Calculated properties

| Formula | Space group | expt. | Theory | Result |
|---|---|---|---|---|
| tetragonal Cs₂(N₃)Br | #123 | - | r2SCAN+rVV10 | energy of formation -0.8 eV/atom |
| colquiriite-type LiCaCrF₆ | - | - | r2SCAN+U | volume 12 Å³/atom |
| orthorhombic CuHS | #19 | - | HSE06 | band gap by HSE06 3.01 eV |
| gallium(III) antimonide (GaSb) | - | formation enthalpy = -41.86 kJ/mol (298 K) | PBE | energy of formation -0.2 eV/atom |
| orthorhombic β-lithium aluminium oxide | - | - | HSE06 | computed least direct gap 7.16 eV |
| NaZrAu2Sn2 | I-42d | - | r2SCAN | density 8.88 g/cm³; energy above competing phases 3 meV/atom; cohesive energy 3.81 eV/atom; states at Fermi level 0.62 per eV per atom |
| tetragonal intermetallic Ti₆PdCu₂ | #139 | - | r2SCAN | density 6.21 g/cm³; energy above competing phases 5 meV/atom; cohesive energy 4.67 eV/atom; states at Fermi level 0.43 per eV per atom |
| KTiCl3 | P63/mmc | - | rev-vdW-DF2 | density 2.70 g/cm³; energy above competing phases 65 meV/atom; states at Fermi level 0.38 per eV per atom |